Computed values

When Ni3PdCu (Cmcm) is calculated with PBEsol+DMFT, the computed band gap E_g is 0.00 eV.
We ran r²SCAN on Ta2NbW3 (Cmmm) and found that its a-axis lattice constant is 4.573 angstrom, its unit-cell parameter b is 13.67 angstrom, its c-axis length is 6.446 angstrom, its ρ_calc is 16.59 g cm⁻³, its mean distance to the closest neighbouring atom is 2.788 angstrom and its minimum interatomic distance is 2.784 angstrom.